Computed values

added chlorine atom in amorphous Ti<sub>35</sub>Si<sub>22</sub>N<sub>43</sub>, in one cell, at the highest saddle of the easiest endless path, with nearby atoms Ti 2.37, Ti 2.38, N 2.42, N 2.42, Ti 2.44, N 2.49, Ti 2.55 Å away; r²SCAN (remark: a learned potential made the glass; no mode is imaginary here, as the unstable one also moves the host); wavenumber of the lowest of three localised chlorine modes in a rigid host 211 1/cm; frozen-host Cl vibrational frequency ν<sub>2</sub> (second of three in ascending order) 326 1/cm; chlorine vibrational wavenumber in the fixed host (highest of three modes) 363 1/cm
Cl_ad on the (110) face of Cu, 1.8 chlorine atoms per square nanometre, energetically most favourable site; rev-vdW-DF2; wavenumber ν̃ of the lowest of three localised chlorine vibrations in a static lattice 31 1/cm; wavenumber ν̃ of the second highest of three localised chlorine vibrations in a static lattice 129 1/cm; ν<sub>max</sub>(Cl) (highest of 3 modes, fixed host) 243 1/cm
an extra Cl atom in amorphous Ti37Al27C36, in one cell, at the highest saddle of the easiest endless path, with nearby atoms Al 2.35, Al 2.44, Ti 2.46, Ti 2.47, Ti 2.86 Å away; r²SCAN (remark: a learned potential made the glass; no mode is imaginary here, as the unstable one also moves the host); wavenumber of the lowest of three localised chlorine modes in a rigid host 198 1/cm; frozen-host Cl vibrational frequency ν<sub>2</sub> (second of three in ascending order) 248 1/cm; chlorine vibrational wavenumber in the fixed host (highest of three modes) 281 1/cm
an extra Cl atom in amorphous Ru50Ta50, in one cell, at the most stable site, with nearby atoms Ta 2.41, Ta 2.45, Ru 2.48, Ta 2.53, Ta 2.57, Ta 2.66 Å away; r²SCAN (remark: a learned potential made the glass); wavenumber of the lowest of three localised chlorine modes in a rigid host 207 1/cm; frozen-host Cl vibrational frequency ν<sub>2</sub> (second of three in ascending order) 251 1/cm; chlorine vibrational wavenumber in the fixed host (highest of three modes) 340 1/cm